Computed values

compound, symmetry, system, theory, remark, result
LuGaB2O5N, "P1, #1", dopants far apart, MACE-MPA-0 (machine-learned potential), -, binding energy Eb of the defect pair (negative for attraction) 0.211 eV
LiInSi2O6 pyroxene, -, "(001) surface, 7.6 Å slab", DFT (r2SCAN), -, E_vac − E_CBM 4.11 eV
InAlS2, Pnma, -, rev-vdW-DF2, -, conduction-band effective mass 0.28 m_e
BaAgO2, "P4/mmm, #123", "Ca_Ba center, 25% Ca-doped", DFT (r2SCAN), -, unit-cell parameter a 4.238 Å; lattice parameter c 3.538 Å; average distance from the dopant site to its 8 nearest neighbors 2.638 Å; ΔV/V (per-atom volumes) -5.037 %
MgTi5Ni6, "Immm, #71", -, DFT (r2SCAN), -, E_f -0.35 eV per atom
Ag3MnP2O8, "P-1, #2", "Mn_P (q = 0) center, 42-atom host supercell, chemical potentials taken from the elemental phases", hybrid DFT (HSE06), -, formation enthalpy 5.08 eV
FeBiO4, "I41md, #109", -, DFT (r2SCAN), -, E_f -1.16 eV per atom
Ba4SrCaO6, "C2/m, #12", -, rigid-ion Morse (force field), -, shear modulus (VRH average) 34.29 GPa; aggregate Young's modulus Y (VRH) 87.45 GPa; highest Gamma-point phonon wavenumber of the calculated cell 457.1 cm⁻¹; ν_VRH 0.275; polycrystalline longitudinal sound velocity 4.413 km/s; S-wave velocity of the polycrystalline material 2.458 km/s
ordered Ta0.5Nb0.5W3, "P4/mmm, #123", "Hf_Ta center, substituted fraction x = 1/4", r2SCAN-L, doubtful: it includes the strain energy of another functional's geometry, energy of substitution 0.44 eV
Ir5Rh2Co7, "P3m1, #156", "Pt_Co center (site 6 of 7), 14.3% Pt-doped", TPSS, -, DOS near EF (about ±0.4 eV) 1.202 states/eV per atom; spin polarization near EF -14.79 %; maximum local spin moment 1.975 μ_B
NaTePO5, P-1, -, hybrid DFT (HSE06), -, unit-cell parameter a 5.796 Å; cell length b 6.564 Å; lattice parameter c 7.001 Å
ZrP2O6F2, "P-3m1, #164", "2D sheet, 3-layer", SevenNet-l3i5+D3(BJ) (machine-learned potential), -, energy of cleavage 0.30 J/m2